First-principles data

formula	theory	remark	result
amorphous HfO₂ with a crystalline Re₃Zr overlayer	r2SCAN	a learned potential made the glass	vacuum WF of the gate electrode with the dielectric removed 3.739 eV; unrelaxed W_ad 3.655 J/m^2
amorphous ZrO₂ with a Fe₃Lu overlayer	r2SCAN	a learned potential made the glass	vacuum WF of the gate electrode with the dielectric removed 3.246 eV; unrelaxed W_ad 3.939 J/m^2
crystalline HfWN2 on amorphous HfO2 with 2 O/nm² between them	r2SCAN	a learned potential made the glass	vacuum WF of the gate electrode with the dielectric removed 5.088 eV; unrelaxed W_ad 4.784 J/m^2
amorphous ZrO₂ with a Co₃Rh overlayer	r2SCAN	a learned potential made the glass	vacuum WF of the gate electrode with the dielectric removed 4.452 eV; unrelaxed W_ad 1.808 J/m^2
amorphous HfO₂ with a Zn₃Ni overlayer	r2SCAN	a learned potential made the glass	vacuum WF of the gate electrode with the dielectric removed 4.108 eV; unrelaxed W_ad 1.029 J/m^2
amorphous HfSiO₄ with a crystalline HfMoN₂ overlayer, interfacial oxygen 4.5 nm⁻²	r2SCAN	a learned potential made the glass	vacuum WF of the gate electrode with the dielectric removed 5.096 eV
amorphous HfSiO₄ with a crystalline RuTc overlayer	r2SCAN	a learned potential made the glass	vacuum WF of the gate electrode with the dielectric removed 4.781 eV; unrelaxed W_ad 1.196 J/m^2
crystalline NbC on amorphous Al2O3 with 4.5 O/nm² between them	r2SCAN	a learned potential made the glass	vacuum WF of the gate electrode with the dielectric removed 4.911 eV
amorphous Al₂O₃ with a TiY overlayer	r2SCAN	a learned potential made the glass	vacuum WF of the gate electrode with the dielectric removed 2.960 eV; unrelaxed W_ad 3.806 J/m^2
amorphous ZrO₂ with a crystalline Mo₃Ta overlayer, interfacial oxygen 2 nm⁻²	r2SCAN	a learned potential made the glass	vacuum WF of the gate electrode with the dielectric removed 4.853 eV; unrelaxed W_ad 3.141 J/m^2
amorphous ZrO₂ with a crystalline Ti₃MoN₄ overlayer, interfacial oxygen 2 nm⁻²	r2SCAN	a learned potential made the glass	vacuum WF of the gate electrode with the dielectric removed 4.722 eV; unrelaxed W_ad 3.858 J/m^2
amorphous ZrO₂ with a crystalline Ni₃Ta overlayer, interfacial oxygen 2 nm⁻²	r2SCAN	a learned potential made the glass	vacuum WF of the gate electrode with the dielectric removed 4.941 eV; unrelaxed W_ad 3.420 J/m^2
crystalline Ti3MoC4 on amorphous ZrO2 with 4.5 O/nm² between them	r2SCAN	a learned potential made the glass	vacuum WF of the gate electrode with the dielectric removed 4.947 eV
crystalline W3Ir on amorphous HfSiO4 with 7 O/nm² between them	r2SCAN	a learned potential made the glass	vacuum WF of the gate electrode with the dielectric removed 5.436 eV; unrelaxed W_ad 1.143 J/m^2
amorphous HfO₂ with a crystalline MoZrC₂ overlayer, interfacial oxygen 2 nm⁻²	r2SCAN	a learned potential made the glass	vacuum WF of the gate electrode with the dielectric removed 4.609 eV; unrelaxed W_ad 3.275 J/m^2
amorphous HfO₂ with a Sb₃Sc overlayer	r2SCAN	a learned potential made the glass	vacuum WF of the gate electrode with the dielectric removed 3.354 eV; unrelaxed W_ad 1.763 J/m^2
amorphous ZrO₂ with a CoLu overlayer	r2SCAN	a learned potential made the glass	vacuum WF of the gate electrode with the dielectric removed 3.196 eV; unrelaxed W_ad 3.807 J/m^2
amorphous HfO₂ with a crystalline Ta₃ZrC₄ overlayer, interfacial oxygen 7 nm⁻²	r2SCAN	a learned potential made the glass	vacuum WF of the gate electrode with the dielectric removed 5.135 eV
amorphous HfSiO₄ with a crystalline NbTaN₂ overlayer, interfacial oxygen 7 nm⁻²	r2SCAN	a learned potential made the glass	vacuum WF of the gate electrode with the dielectric removed 6.415 eV
amorphous HfO₂ with a CoNi overlayer	r2SCAN	a learned potential made the glass	vacuum WF of the gate electrode with the dielectric removed 4.365 eV; unrelaxed W_ad 2.000 J/m^2
amorphous Al₂O₃ with a TiZr overlayer	r2SCAN	a learned potential made the glass	vacuum WF of the gate electrode with the dielectric removed 3.448 eV; unrelaxed W_ad 3.823 J/m^2
crystalline Ag3Ru on amorphous Al2O3 with 2 O/nm² between them	r2SCAN	a learned potential made the glass	vacuum WF of the gate electrode with the dielectric removed 5.195 eV; unrelaxed W_ad 1.896 J/m^2
amorphous Al₂O₃ with a CuFe overlayer	r2SCAN	a learned potential made the glass	vacuum WF of the gate electrode with the dielectric removed 4.267 eV; unrelaxed W_ad 1.051 J/m^2
amorphous HfSiO₄ with a Tc₃Pt overlayer	r2SCAN	a learned potential made the glass	vacuum WF of the gate electrode with the dielectric removed 4.393 eV; unrelaxed W_ad 1.309 J/m^2